Computed values

compound & space group & case & theory & remark & result \\
\hline
NiAs-type AuSn & - & - & PBEsol & - & density of states within about 0.4 eV of the Fermi level 0.336 states/eV per atom \\
Mg$_2$Cd$_4$S$_3$Se$_3$ & P2/m, monoclinic & neutral fluorine at an interstitial site (F$_\text{i}$), supercell size: 24 atoms & PBEsol & doubtful: the moment doesn't fit the electron count, so bands are partly filled on this k-mesh & net spin moment of the cell 0.555 μB; largest spin moment on one atom 0.153 μB \\
Co4Pd3Mn2 & C2/m & - & HSE06 & - & density of states within about 0.4 eV of the Fermi level 0.300 states/eV per atom; spin polarisation near the Fermi level -32.07 %; largest spin moment on one atom 3.999 μB \\
NiAl$_7$ & Fm-3m, cubic & copper replacing nickel (Cu$_\text{Ni}$), 1/4 substitution & HSE06 & - & density of states within about 0.4 eV of the Fermi level 0.336 states/eV per atom \\
Hf$_3$Zn$_2$In & P4/mmm, tetragonal & - & r2SCAN & - & volume 18.9 Å³/atom \\
hexagonal GaTe & - & beryllium replacing tellurium (Be$_\text{Te}$), 6.25% Be substitution & r2SCAN+rVV10 & - & lattice constant a 4.059 Å; lattice constant c 16.76 Å; mean distance from the doped site to its 3 nearest neighbours 2.312 Å; change in volume per atom -1.787 % \\
FeRhPd & P4/nmm, tetragonal & (1 1 0) face, 5.7-Å-thick slab & PBEsol & - & surface energy 2.35 J/m2 \\
CsCl-type PdIn & - & sodium replacing indium (Na$_\text{In}$), 1/16 substitution & PBEsol & - & density of states within about 0.4 eV of the Fermi level 0.357 states/eV per atom \\
TaCo$_3$ & I4/mmm, tetragonal & - & HSE06 & - & density of states within about 0.4 eV of the Fermi level 0.350 states/eV per atom; spin polarisation near the Fermi level -31.79 %; largest spin moment on one atom 1.738 μB \\
BaI$_2$O$_6$ & C2/c, monoclinic & (1 1 0) face, 12.3-Å-thick slab & PBEsol & - & ionization energy 6.31 eV \\
LiCu$_2$TaSe$_4$ & P-42m, tetragonal & - & PBEsol & - & lattice constant a 5.598 Å; lattice constant c 6.187 Å; density 5.403 g/cm³; mean distance to the nearest neighbour 2.450 Å; mean distance from Se to its 4 nearest neighbours 2.472 Å \\
1T-PdSe$_2$ & - & (11-20) face, 7.5-Å-thick slab & HSE06 & doubtful: it includes the strain energy of another functional's geometry & surface energy 0.66 J/m2 \\
Ru$_2$CuZn$_9$ & P4/mmm, tetragonal & neutral zinc antisite on the copper site (Zn$_\text{Cu}$), supercell size: 48 atoms & r2SCAN & - & mean outward shift of the defect site's first shell of neighbours 0.027 Å; largest shift of a host atom 0.030 Å \\
Ba$_2$Ag$_3$PdZn$_4$ & C222, orthorhombic & - & r2SCAN & - & density of states within about 0.4 eV of the Fermi level 0.436 states/eV per atom; shear modulus (Hill average) 14.59 GPa; Young's modulus (Hill average) 40.11 GPa; Poisson's ratio (Hill average) 0.374; longitudinal speed of sound in a polycrystal 3.202 km/s; transverse speed of sound in a polycrystal 1.434 km/s \\
NbRu$_3$Ge$_2$ & P4/mmm, tetragonal & neutral ruthenium monovacancy (V$_\text{Ru}$) (13-fold site), supercell size: 24 atoms & r2SCAN & - & mean outward shift of the defect site's first shell of neighbours -0.033 Å; largest shift of a host atom 0.098 Å \\
Sc$_2$V$_2$O$_7$ & C2/m, monoclinic & (0 1 0) face, 8.9-Å-thick slab & PBEsol & - & electron affinity 3.33 eV \\